Computed values

Crystal	Symmetry	Functional	Remark	Result
TiVGe	I4/mmm	r2SCAN	-	shear modulus 69.6 GPa; Young's modulus 180 GPa; Poisson ratio 0.29; density 6.30 g/cm³; hydrostatic bulk modulus 144 GPa; universal anisotropy index 4.5
NiAs-type RhTe	-	r2SCAN	-	plasma frequency 5.62 eV; rms Fermi velocity 6.59 ×10⁵ m/s; resistivity times mean free path 11.0 ×10⁻¹⁶ Ω m²; lowest plasma frequency 5.17 eV; highest plasma frequency 6.43 eV; resistivity times mean free path along best axis 8.85 ×10⁻¹⁶ Ω m²
Zr2Ir2Ga	C2/c	r2SCAN	-	mean Bader basin volume (Zr) 13.8 Å³; mean Bader basin volume (Ir) 22.7 Å³; mean Bader basin volume (Ga) 15.6 Å³
Ti8CN2	C2/m, no. 12	r2SCAN	metallic, and in good metals electrons carry most of the heat	bulk over shear modulus 1.74; longitudinal sound speed 7.93 km/s; transverse sound speed 4.52 km/s; mean sound speed 5.03 km/s; Debye temperature 627 K; minimum lattice thermal conductivity 1.7 W/(m K)
FeV3S6	R-3, no. 148	r2SCAN	-	net moment 0.10 μB per atom
NpRu2Si2	I4/mmm, no. 139	r2SCAN	-	resistivity times mean free path along worst axis 25.1 ×10⁻¹⁶ Ω m²
Ag3Au3Zn2	Cmcm, no. 63	r2SCAN	-	interband ε2 (0.5 eV) 124; interband ε2 (0.75 eV) 70; interband ε2 (1 eV) 40; interband ε2 (1.25 eV) 23; interband ε2 (1.5 eV) 15; interband ε2 (2 eV) 7.3
Rb10O3Br4	I4/mmm, no. 139	r²SCAN+rVV10	-	mean Bader charge (Rb) 0.80 e; mean Bader charge (O) -1.52 e; mean Bader charge (Br) -0.85 e
La4Ir2Cu	C2/m, no. 12	r2SCAN	-	elastic constant (C44) 24.1 GPa; elastic constant (C55) 17.4 GPa; elastic constant (C66) 14.0 GPa; elastic constant (C15) 0.7 GPa; elastic constant (C25) -1.5 GPa; elastic constant (C35) -1.3 GPa
NbNiAs2	Pnma, no. 62	r2SCAN	-	states at the Fermi level per eV per atom of its element (Nb 4d) 0.57; states at the Fermi level per eV per atom of its element (Ni 3d) 0.45; states at the Fermi level per eV per atom of its element (As 4s) 0.027; states at the Fermi level per eV per atom of its element (As 4p) 0.19
CsAmNb2O7	Pmc21, no. 26	r2SCAN	-	magnetisation 0.42 T
LaPd2	P6/mmm, no. 191	r2SCAN	-	mean interband ε2 from 800 to 2500 nm 16